Simulation summary

transition-state theory on r²SCAN+rVV10 predicts that the reaction Hf(NEtMe)4 → HfC12H32N4(H)* (in which the surface's O-H bond parts, with what it took from the surface in brackets; Hf(NEtMe)4 = tetrakis(ethylmethylamido)hafnium) at a full inhibitor layer of ethanol (bound by EtOH + OH* → C2H5O* + H2O; 5.9 per nm²), less one molecule per cell, on amorphous HfO2 with 6.7 OH/nm² (supercell area 1.19 nm², p_gas = 10 Pa) (remark: not checked against measurements; an unconfirmed saddle; crowded by its periodic images; one patch of a glass that a learned potential made; with estimated vibrations) has a Arrhenius activation energy of the reaction from the adsorbed state (250 °C) of 0.67 eV, a log10 of the prefactor of the reaction from the adsorbed state in s⁻¹ (250 °C) of 12.0, a log10 of the rate constant of the reaction from the adsorbed state in s⁻¹ (250 °C) of 5.6 and a log10 of the forward rate per site in s⁻¹, ignoring the reverse reaction (250 °C) of -2.8.